DFT results

Formula, Space group, Theory, Remark, γ_surf [J/m^2]
YAl3C3(001) slab, Pbca, r2SCAN meta-GGA, may be polar, 1.96